ωB97M-V/SMD//B3LYP-D4 with no outer waters predicts that the monocation [Y(C2H3O2)2(H2O)5]⁺ in water solution (tricapped trigonal prismatic, singlet, ligand bound by 4 carboxyl O; ligand, in any protonation state: acetate) has an IAO charge on Y of 1.41 e, a mean intrinsic atomic orbital charge per acetate ligand of -0.61 e, a mean net charge per inner-sphere water molecule in the intrinsic atomic orbital basis of 0.16 e and a highest IAO charge on any H atom of 0.430 e.